First-principles data

[G0W0 with spin-orbit coupling] ScInO3 (R-3, #148): calculated band gap = 5.35 eV